Simulation summary

Calculations on orthorhombic titanium disilicide (TiSi$_2$) [Fddd] (0.2 at.% excess Si, axis setting a < b < c) with r²SCAN + transition-state theory with r²SCAN vibrations (remark: this method missed its lab check on diffusion in compounds; leaves out a mechanism that could be faster; a lower path may exist) yield an E$_a$ of the formula-unit net-transport diffusivity (not tracer) at 300 °C, ∥ a of 4.30 eV, a log10 of the mass-transport (not tracer) diffusion coefficient of whole formula units in cm²/s at 100 °C along the a axis of -60.1, a log10 of the mass-transport (not tracer) diffusion coefficient of whole formula units in cm²/s at 300 °C along the a axis of -39.8, a log10 of the mass-transport (not tracer) diffusion coefficient of whole formula units in cm²/s at 400 °C along the a axis of -34.2, a D$_0$ for net transport of whole formula units (not tracer), ∥ a of 0.009 cm²/s and an activation volume for net-transport (non-tracer) diffusion of whole formula units along the a axis of 1.31 atomic volumes.
Calculations on orthorhombic Al$_2$Ti [Cmmm] (stoichiometric, a < b) with RPBE + transition-state theory with r²SCAN vibrations (remark: the same calculation in r2SCAN missed its lab check on diffusion in compounds; a lower path may exist) yield an E$_a$(D$_f$.u., ∥ b, 300 °C) for net transport of whole formula units, non-tracer of 3.46 eV, a common logarithm of the b-axis net-transport diffusivity (not the tracer value) of whole formula units in cm²/s at 100 °C of -46.7, a common logarithm of the b-axis net-transport diffusivity (not the tracer value) of whole formula units in cm²/s at 300 °C of -30.4 and a common logarithm of the b-axis net-transport diffusivity (not the tracer value) of whole formula units in cm²/s at 400 °C of -25.9.